First-principles data

With vdW-DF-cx, we obtain for LaPd5 [P6/mmm] a density of states within about 0.2 eV of the Fermi level of 0.830 states/eV per atom.
Calculations on NbWS3Se [P3m1] (-1.6% biaxial strain in the (0001) plane) with DFT-LDA yield a density of states within about 0.2 eV of the Fermi level of 0.430 states/eV per atom.
With DFT (r2SCAN), we obtain for W2IrPt [Pmm2] a density of states within about 0.2 eV of the Fermi level of 0.450 states/eV per atom and a mean Fermi velocity of 5.826 10⁵ m/s.
With DFT (r2SCAN), we obtain for Ag2BiSn [P-6m2, no. 187] a density of states within about 0.2 eV of the Fermi level of 0.383 states/eV per atom and a mean Fermi velocity of 10.64 10⁵ m/s.
Calculations on HfCoNiSi2 [I-4m2, no. 119] with DFT (PBE) yield a density of states within about 0.2 eV of the Fermi level of 0.524 states/eV per atom, a spin polarisation near the Fermi level of 2.37 % and a largest spin moment on one atom of 0.613 μB.
With AM05, we obtain for W3Mo [P2/m, no. 10] (ε_biax = -2.4% in the (100) plane) a density of states within about 0.2 eV of the Fermi level of 0.485 states/eV per atom and a mean Fermi velocity of 7.456 10⁵ m/s.
Calculations on PdNi3Ag2Sn2 [Pm, no. 6] (ε_biax = -0.75% in the (010) plane) with DFT (PBE) yield a density of states within about 0.2 eV of the Fermi level of 0.595 states/eV per atom, an energy relative to the unstrained cell of 0.959 meV/atom and a mean in-plane stress, positive in tension of -1.184 GPa.
With DFT (PBE), we obtain for Cr2Te3 [R-3] a density of states within about 0.2 eV of the Fermi level of 0.284 states/eV per atom, a spin polarisation near the Fermi level of 82.80 % and a largest spin moment on one atom of 2.965 μB. When Cr2Te3 (P-31c) is measured, the ordered moment is 2.1 μB (for Cr, neutron diffraction).
Calculations on GeSSe [P2/m, no. 10] with DFT-LDA (remark: doubtful) yield a density of states within about 0.2 eV of the Fermi level of 0.172 states/eV per atom.
With WC, we obtain for B2 ScRu [Pm-3m, no. 221] (at 16 GPa) a density of states within about 0.2 eV of the Fermi level of 0.755 states/eV per atom and a mean Fermi velocity of 5.970 10⁵ m/s.
Calculations on PtNiSi2 [Pmn2_1, no. 31] (uniaxial [010] strain of +1.5%) with DFT (PBEsol) yield a density of states within about 0.2 eV of the Fermi level of 0.276 states/eV per atom, an energy relative to the unstrained cell of 1.925 meV/atom and a uniaxial stress, positive in tension of 2.854 GPa.
Calculations on HgBa2CuO4 [P4/mmm] with rSCAN yield a density of states within about 0.2 eV of the Fermi level of 0.087 states/eV per atom.
With DFT (r2SCAN), we obtain for TiMoN2 [P6_3/mmc, no. 194] a density of states within about 0.2 eV of the Fermi level of 0.595 states/eV per atom, a shear modulus (Hill average) of 213.6 GPa, a Young's modulus (Hill average) of 525.6 GPa, an elastic constant C11 of 552.7 GPa, an elastic constant C12 of 195.1 GPa and an elastic constant C13 of 166.1 GPa.
Calculations on Ti3InN4 [Pm-3m, no. 221] (in the Hf3InN4 lattice) with DFT (PBE) yield a density of states within about 0.2 eV of the Fermi level of 0.638 states/eV per atom and a largest spin moment on one atom of 0.000 μB.
With DFT-LDA, we obtain for ZrWTe8 [P422, no. 89] a density of states within about 0.2 eV of the Fermi level of 0.272 states/eV per atom.
Calculations on TiMoAl6 [P4/mmm, no. 123] (-3.6% biaxial (001) strain at constant perpendicular cell length) with DFT-LDA yield a density of states within about 0.2 eV of the Fermi level of 0.263 states/eV per atom, an energy relative to the unstrained cell of 46.47 meV/atom and a mean in-plane stress, positive in tension of -15.18 GPa.
With rVV10, we obtain for W2MoGeSi5 [Cm, no. 8] a density of states within about 0.2 eV of the Fermi level of 0.101 states/eV per atom.
Calculations on TaNbCN [Pmm2] with PW91 yield a density of states within about 0.2 eV of the Fermi level of 0.552 states/eV per atom and a mean Fermi velocity of 3.656 10⁵ m/s.
With DFT (r2SCAN), we obtain for Mg2PdAl [F-43m, no. 216] (in the Li2PdAl lattice) a density of states within about 0.2 eV of the Fermi level of 0.222 states/eV per atom and a mean Fermi velocity of 10.76 10⁵ m/s.
Calculations on WMo4C5 [Amm2, no. 38] (ε_biax = -1.6% in the (001) plane) with DFT (PBEsol) yield a density of states within about 0.2 eV of the Fermi level of 0.202 states/eV per atom, an energy relative to the unstrained cell of 14.48 meV/atom and a mean in-plane stress, positive in tension of -14.51 GPa.
Calculations on NbNi3 [Pmmn] (-3% biaxial strain in the (001) plane, other dimensions held) with DFT (PBEsol) yield a density of states within about 0.2 eV of the Fermi level of 0.620 states/eV per atom.
With DFT (PBE), we obtain for Nb2CrSi6 [C222, no. 21] a density of states within about 0.2 eV of the Fermi level of 0.421 states/eV per atom, a shear modulus (Hill average) of 138.1 GPa, a Young's modulus (Hill average) of 329.9 GPa, a Poisson's ratio (Hill average) of 0.194, a longitudinal speed of sound in a polycrystal of 8.215 km/s and a transverse speed of sound in a polycrystal of 5.062 km/s.
Calculations on B2NSb [Cmm2] with PBE+D3 yield a density of states within about 0.2 eV of the Fermi level of 0.235 states/eV per atom and a mean Fermi velocity of 6.533 10⁵ m/s.
Calculations on Ag2CuSn [P3m1] (at 5 GPa) with DFT (PBE) yield a density of states within about 0.2 eV of the Fermi level of 0.310 states/eV per atom.